First-principles data

We ran PBEsol at r²SCAN's lattice on Be on Si's site next to interstitial F in 4H-SiC [P63mc] (4H polytype, charge 0, Cs symmetry) and found that its bond length F-C (at the defect) is 1.485 Å and its bond length Be-F (at the defect) is 1.535 Å.

We ran r²SCAN+rVV10 on an F atom (bonded to C; one of 6 alike) of intact adsorbed hexafluoroacetylacetone (enol) on clean Ge(100)-p(2×2) with buckled dimers (coverage 0.78 per nm²) and found that its bond length F-C is 1.34 Å and its height above the adsorbate-free surface's top heavy atom is 1.5 Å.